First-principles data

Formula  Symmetry  Case  Method  Remark  Density of states within about 0.2 eV of the Fermi level [states/eV per atom]
Ni2Al  #36  -  DFT-HSE06  -  0.387
Y4AgCd  #123  keeping the Y4AgIn lattice  HSE12s+SOC  -  1.286
TaCo2P2  #164  keeping the ZrCo2P2 lattice  vdW-DF3-opt2  -  0.581
HfPt3  #221  keeping the TiPt3 lattice  MS-PBEl  -  0.053
TiPtGe  #194  -  DFT-HSE06  doubtful  0.572
Nb2CuCS2  P3m1  at 5 GPa  MN15-L  -  0.244
AgCuAl2  Cmme  -  r²SCAN+SOC  -  0.267
TiHfV2N4  #156  -  DFT-r2SCAN  -  0.544